First-principles data

ZrNb$_4$VN$_6$ (zirconium niobium vanadium nitride) (R3); PBEsol; DOS within ~0.4 eV of E$_F$ 0.330 states/eV per atom